First-principles data

- ZrTa₂MoSi₂ [Fmm2, No. 42]: DFT-r2SCAN calculated band gap 0.00 eV
- (11-20)-oriented TiTaNb₂C₃ surface [R3m, No. 160], 7.8 Å thin film: rMS-RPBEl (remark: doubtful: it includes the strain energy of another functional's geometry) surface energy 3.26 J/m2
- (11-20)-oriented AgF₂H surface [R-3m, No. 166], 9.2 Å thin film: DFT-PBEsol ionization energy 5.81 eV
- PbO2 [Pnma], Re substituting for Pb, 1 in 8: PET-MAD-S 1.6 (machine-learned potential) substitution energy -4.08 eV
- LaY₃Sc₄Pt₈ [I4/mmm, No. 139]: DFT-r2SCAN volume 19.8 Å³/atom
- Ta₃Mo₂Cr₃N₄ [P4mm, No. 99]: DFT-PBEsol density of states within about 0.4 eV of the Fermi level 0.377 states/eV per atom, spin polarisation near the Fermi level 11.19 %, largest spin moment on one atom 1.792 μB
- Mn₇PdN₂ [P4/mmm, No. 123]: HSE03 largest spin moment on one atom 4.197 μB
- WSnS₄ [Cm, No. 8], two-dimensional crystal, 4L: DFT-HSE06 density of states within about 0.2 eV of the Fermi level 0.187 states/eV per atom
- (100)-oriented Ag₃Zn₄Al₄ surface [P-1, No. 2], 14.1 Å thin film: HSEsol calculated band gap 0.00 eV
- LiCaCl₃ [R3c, No. 161]: AM05 calculated widest gap near the Fermi level 5.871 eV, calculated gap between filled and empty levels 5.871 eV
- CrSeI [P2₁/m, No. 11], Sb_Se defect, site fraction 1/8: DD-r2SCANH (remark: doubtful) calculated widest gap near the Fermi level 0.601 eV, calculated gap between filled and empty levels 0.601 eV, net spin moment of the cell 23 μB, largest spin moment on one atom 3.320 μB
- Pt₄Cu [I4/m, No. 87]: MEAM (force field) (remark: without LO-TO splitting) highest zone-center phonon frequency 172 cm-1